Calculated properties

gaseous CdH⁺, singlet, cation of: cadmium monohydride
functional: ωB97X-D3(BJ)
Cd–H distance: 1.656 Å